DFT (PBEsol) gives rhombohedral perovskite CsGeI3 ((11-20) plane strained biaxially by +1%, remaining dimensions unchanged) a ⟨d_NN⟩ of 3.038 angstrom, a d_min(I–first shell) of 2.763 angstrom and a largest I–ligand distance in the first coordination shell of 2.766 angstrom.

DFT (PBEsol) gives BiScN2 (space group C2/m, No. 12) (constrained to the YScN2 lattice) a ⟨d_NN⟩ of 2.238 angstrom and an avg. NN distance at the Bi site (6 neighbors) of 2.435 angstrom.

r2SCAN meta-GGA predicts that NbWO5 (space group I4mm, No. 107) (constrained to the TiWO5 lattice) has a ⟨d_NN⟩ of 1.836 angstrom and an avg. NN distance at the Nb site (5 neighbors) of 1.893 angstrom.

DFT (PBEsol) predicts that AgCuTa2O6 (space group R32, No. 155) (+1% uniaxial deformation along [0001], cell otherwise fixed) has a ⟨d_NN⟩ of 2.031 angstrom, a d_min(Ag–first shell) of 2.264 angstrom and a largest Ag–ligand distance in the first coordination shell of 2.264 angstrom.

r2SCAN meta-GGA predicts that SnSi3O8 (space group Fmm2, No. 42) (constrained to the GeSi3O8 lattice) has a ⟨d_NN⟩ of 1.600 angstrom and an avg. NN distance at the Sn site (4 neighbors) of 1.881 angstrom.

r2SCAN meta-GGA gives TiWSi4 (space group Amm2, No. 38) (-3.6% uniaxial deformation along [001], cell otherwise fixed) a ⟨d_NN⟩ of 2.536 angstrom, a d_min(Ti–first shell) of 2.597 angstrom and a largest Ti–ligand distance in the first coordination shell of 2.642 angstrom.

DFT (PBE) gives MgCuP (space group Pnma, No. 62) (strained +3.6% in shear between [001] and [010]) a ⟨d_NN⟩ of 2.470 angstrom, a d_min(Cu–first shell) of 2.406 angstrom and a largest Cu–ligand distance in the first coordination shell of 2.485 angstrom.

DFT (PBEsol) gives SnS (space group Fm-3m, No. 225) (constrained to the GeS lattice) a ⟨d_NN⟩ of 2.666 angstrom and an avg. NN distance at the Sn site (6 neighbors) of 2.666 angstrom.